Simulation summary

trigonal Ta₃Ge₂Si (No. 164); PET-OMAD-S (machine-learned potential); lowest optical phonon at the zone centre (negative if imaginary): 58.18 cm⁻¹
tetragonal Ti₇Ru₃Al₄ (No. 99); PBE; density: 5.644 g/cm³; mean distance to the nearest neighbour: 2.710 Å; lattice constant a: 3.041 Å; lattice constant c: 23.74 Å; mean distance from the Ru site to its 12 nearest neighbours: 2.773 Å